Calculated properties

When SrFe$_{2}$O$_{4}$ [Cm] is calculated with r²SCAN+U, the largest atomic moment is 3.68 μB, the magnetisation is 0.00 T and the lead of parallel spins over the best other order is -331.6 meV per magnetic atom. We ran r²SCAN+U on monoclinic chromium(III) chloride (remark: the magnetic order is undecided) and found that its largest atomic moment is 2.75 μB, its magnetisation is 0.37 T and its lead of parallel spins over the best other order is 0.0 meV per magnetic atom. When CrCl3 (phase not stated) is measured, the saturation magnetisation is 0.388 T. When CrCl3 (vacancy-ordered CdCl2 type) is measured, the ordered moment is 3 μB (for Cr). When Ni$_{3}$FeO$_{4}$ [I4/mmm] is calculated with r²SCAN+rVV10, the largest atomic moment is 3.51 μB. When ErFeC2 [Amm2] is calculated with r²SCAN (remark: 4f moments left out), the largest atomic moment is 1.63 μB, the magnetisation is 0.00 T, the size of the spin polarisation at Fermi level is 0.0 % and the lead of parallel spins over the best other order is -5 meV per magnetic atom. When alpha-ferric oxide [R-3c] is calculated with PBE0, the largest atomic moment is 3.93 μB, the magnetisation is 0.00 T and the lead of parallel spins over the best other order is -245 meV per magnetic atom. Experimentally, it has an ordered moment of 5 μB (α, corundum, for Fe) and a saturation magnetisation of 0.00302 T (α (hematite, corundum type), weak ferromagnetism of canted antiferromagnet, approximate). When Rb$_{2}$TiVF$_{6}$ [C2/m] is calculated with r²SCAN+U (remark: the magnetic order is undecided), the largest atomic moment is 2.19 μB, the magnetisation is 0.07 T and the lead of parallel spins over the best other order is -122 meV per magnetic atom. When Co$_{6}$NiRhH$_{2}$ [Fm-3m] is calculated with r²SCAN, the largest atomic moment is 1.72 μB, the magnetisation is 1.49 T, the size of the spin polarisation at Fermi level is 71 % and the lead of parallel spins over the best other order is 76 meV per magnetic atom. We ran r²SCAN on HfFe$_{8}$Al$_{4}$ [I4/mmm] and found that its largest atomic moment is 2.80 μB, its magnetisation is 1.25 T, its size of the spin polarisation at Fermi level is 32 % and its lead of parallel spins over the best other order is 93 meV per magnetic atom.